At the r²SCAN level, an O atom (neighbours Ga at 1.85 Å (which has 4 O), Ga at 1.88 Å (4 O), In at 2.11 Å (5 O); 2.6 Å from the defect) at an O vacancy holding one H (charge -1; as H on metal; the missing O was bonded to 2 In and 1 Ga; nearest metals Ga at 2.0 Å, In at 2.6 Å, In at 2.9 Å, Ga at 2.9 Å and Zn at 3.3 Å) in amorphous InGaZnO4 of low density (5.53 g/cm³) (remark: not checked against measurements; a learned potential made the glass; metals trap two of the electrons, and in HSE06 such forms are almost never as stable as charge +1; without the cell's charged background, about 0.2 eV higher per unit of positive charge; with the core hole its sign may differ) shows an initial-state oxygen 1s core-electron binding energy minus its mean value in the film without defects of 0.13 eV and a defect-induced initial-state shift in the O 1s binding energy of the same atom of 0.47 eV.